DFT results

| Crystal | Space group | Case | Method | Theoretical widest DOS gap near the Fermi level E_F [eV] | Theoretical highest occupied to lowest unoccupied eigenvalue gap [eV] |
|---|---|---|---|---|---|
| ordered CdS0.5Se0.5 | P3m1 | neutral Cd vacancy (next to 3 S and 1 Se), 36-atom cell | PBEsol+D3(BJ) | 0.896 | 0.000 |